Calculations on amorphous Si60H22N18 at 2.321 g/cm³ with r²SCAN with HSE06's shift (remark: a learned potential made the glass; this method failed a lab check: refractive index) yield a real part of the refractive index at 633 nm of 3.359.
With r²SCAN with HSE06's shift, we obtain for amorphous (Ga₂O₃)₀.₂₉₉(SnO₂)₀.₅₇₁(ZnO)₀.₁₃ (remark: a learned potential made the glass) a real part of the refractive index at 633 nm of 2.000.
Calculations on a-Si37.7La3.7O13.5N45.1 with r²SCAN (remark: a learned potential made the glass) yield a static dielectric constant ε_0 of 9.30.
With r²SCAN+rVV10, we obtain for amorphous Si58H15C14N13 at 2.058 g/cm³ (remark: a learned potential made the glass) a Young's modulus of elasticity of 91.4 GPa, an avg. bond length of 2.069 Å, a per-atom formation energy of -0.0125 eV/atom and a pressure P of -3.1 GPa.